First-principles data

| Compound | Space group | Case | Theory | Remark | Result | observed |
|---|---|---|---|---|---|---|
| unsupported 6-cation-layer slab model of the (100) surface of cubic fluorite CeO2 (Fm-3m) | - | top and bottom surfaces each with 1 × (3 O exchanged for 2 N) per 29 Å² cell | LDA on r2SCAN+rVV10 geometries | not checked against measurements | surface energy (mean of both faces, relative to the crystal and free NH3 and H2O at 0 K) 4.5 J/m²; energy relative to the bulk cubic (fluorite, Fm-3m) phase and free NH3 and H2O at 0 K 1368.9 meV per cation; energy change from the bare film (per 3 O replaced by 2 N, taking up NH3 and giving off H2O, negative if favorable) 4.697 eV; magnitude of the difference between its faces' vacuum levels 0.00 eV | - |
| platinum | Fm-3m | (401) facet, vicinal to (100), no surface reconstruction | r2SCAN+rVV10 on rescaled PBEsol geometries | not checked against measurements | surface energy 2.5 J/m² | Pt (Fm-3m): mean surface energy 2.28 J/m² (polycrystal) |
| unsupported (110) slab of rutile SnO2 (space group P42/mnm) containing 4 cation layers | - | 2×1 surface unit cell, area 43 Å², HF adsorbed on both sides, 4 on each | PBEsol on r2SCAN+rVV10 geometries | not checked against measurements | surface energy (mean of both faces, relative to the crystal and free HF at 0 K) -0.7 J/m²; energy relative to the bulk rutile (P42/mnm) phase and free HF at 0 K -249.0 meV per cation; energy change from the bare film (per HF taken up, negative if favorable) -1.260 eV | - |
| free-standing (011) slab of polar orthorhombic (Pca21) ZrO2 with 12 cation layers | - | polar c axis, 38 Å² surface cell with 3 H2O adsorbed per face and 1 H⁺ moved from the P+ face to the P− face | LDA on r2SCAN+rVV10 geometries | not checked against measurements | surface energy (mean of both faces, relative to the crystal and free H2O at 0 K) -0.5 J/m²; energy relative to the bulk monoclinic (P21/c) phase and free H2O at 0 K -58.0 meV per cation | - |
| Co | P63/mmc | (10-11) surface, unreconstructed, terrace ending in a close pair of planes | LDA on rescaled PBEsol geometries | not checked against measurements | surface energy 3.1 J/m² | Co (Fm-3m): mean surface energy 1.95 J/m² (solid at melting point) |
| free-standing rock-salt (Fm-3m) MgO(100) slab with 8 cation layers | - | 2×2 surface unit cell, area 35 Å², HF adsorbed on both sides, 4 on each | PBEsol on r2SCAN+rVV10 geometries | not checked against measurements | surface energy (mean of both faces, relative to the crystal and free HF at 0 K) -1.7 J/m²; energy relative to the bulk rock salt (Fm-3m) phase and free HF at 0 K -238.0 meV per cation; energy change from the bare film (per HF taken up, negative if favorable) -1.500 eV | - |
| slab model of the orthorhombic Pbcn Hf0.5Zr0.5O2 (100) surface (free-standing, 6 cation layers) | - | pristine surface, alternating planes of hafnium and zirconium, indexed using lattice parameters 4.9, 5.7 and 5.2 Å | one-shot HSE06 on r2SCAN+rVV10 orbitals and geometries | not checked against measurements; it may have no barrier to the lower form; only metastable | surface energy (mean of both faces) 1.9 J/m²; energy relative to the bulk monoclinic (P21/c) phase 664.2 meV per cation | - |
| freestanding GeO2 thin film with (100) surfaces and 6 cation layers derived from the orthorhombic α-PbO2-type structure (Pbcn) | - | reference cell for hkl: 4.3 × 5.3 × 4.8 Å, adsorbate loading per face: 3 H2O per 25 Å² | r2SCAN on r2SCAN+rVV10 geometries | the same calculation in r2SCAN+rVV10 missed its lab check | surface energy (mean of both faces, relative to the crystal and free H2O at 0 K) -0.7 J/m²; energy change from the bare film (per H2O taken up, negative if favorable) -1.317 eV | - |